First-principles data

r2SCAN gives Nb4SiC2S in P-6m2 a nearest-neighbour Nb–C distance of 2.21 Å, a nearest-neighbour Nb–S distance of 2.60 Å and a nearest-neighbour Nb–Si distance of 2.65 Å.

r2SCAN gives LaScGe in No. 129 a nearest-neighbour Sc–Ge distance of 2.88 Å and a nearest-neighbour La–Ge distance of 3.28 Å.